Compound, Case, Method, Remark, Defect level (+2/+1) above E_V of 4H-SiC [eV], Thermodynamic charge-transition level ε(+2/+1) below the conduction-band minimum of 4H-SiC [eV], (+2/+1) charge transition level above the VBM of amorphous SiO2 [eV], "Trap depth below the conduction band of amorphous SiO2, +2/+1 transition [eV]", Defect level (+1/0) above E_V of 4H-SiC [eV], Thermodynamic charge-transition level ε(+1/0) below the conduction-band minimum of 4H-SiC [eV]
a Si vacancy near the interface of SiO2 on 4H-SiC(11-20), "6.8 Å into the 4H-SiC from interface 2, at a site bonded to 4 C", hybrid DFT (HSE06), one site in one model; the defect moves or rebonds away from this site; this method missed its lab check, 1.32, 1.81, 3.46, 4.01, 2.03, 1.11